Within HSE06@PBE, a 2D form of W2MoTe2SSe3 (remark: doubtful) is found to have a VBM depth below vacuum of 5.08 eV.
A 2D form of GaTe (+3% in-plane uniaxial strain perpendicular to the shortest lattice vector, other dimensions fixed) was studied in PBE+D3(BJ), where its VBM depth below vacuum equals 5.27 eV.
A 2D form of WMoSe4 was studied in DFT-PBEsol, where its VBM depth below vacuum equals 5.24 eV.
A 2D form of CdPbO2 (ε_biax = +2% in plane) was studied in rev-vdW-DF2 (remark: doubtful), where its VBM depth below vacuum equals 4.13 eV.
A 2D form of MoO2 was studied in PBE0@PBE, where its VBM depth below vacuum equals 7.30 eV.
Within HSEsol, a sheet of SnGeSSe (+1% biaxial strain in its plane) (remark: doubtful) is found to have a VBM depth below vacuum of 5.04 eV.
A 2D form of Bi2S3 (ε_biax = +2.4% in plane) was studied in DFT-PBE, where its VBM depth below vacuum equals 6.53 eV.
A sheet of Al5Ga3Te4Se4 (-0.8% biaxial strain in its plane) was studied in DFT-PBE (remark: doubtful), where its VBM depth below vacuum equals 4.89 eV.